First-principles data

Calculations on GeSi₂ (010) in Imm2 (11.8 Å film with H-terminated surfaces) with HSE06@PBE yield an ionization energy of 4.9 eV.